{"compound": "MnRhCl6", "space_group": "C2", "system": "sheet, 2 layers", "method": "DFT (r2SCAN)", "electron affinity [eV]": 6.5}